Simulation summary

Formula	System	Functional	Remark	H-bond distance (shortest), adsorbate O-H donor, H···O acceptor [Å]	Maximum change in O–H bond length upon adsorption [Å]	Largest change in O-O bond length on adsorption [Å]
H$_{2}$O$_{2}$ on am-SiO$_{2}$ with a surface Si-CH$_{3}$ concentration of 4.1×10¹⁴ cm⁻²	molecular adsorbate, areal density 0.69 nm⁻²	r2SCAN+rVV10	one small patch, and a learned potential made the glass; at best metastable, as a reacted form is lower in r2SCAN+rVV10	1.80	0.008	-0.001